First-principles data

compound; space group; case; method; calculated bandgap energy [eV]
ordered PbSnSe₀.₅S₁.₅; Cmmm, #65; -; HISS; 0.00
tetragonal zircon BiVO4; I41/amd; +1.5% uniaxial strain along [001]; LAK; 3.17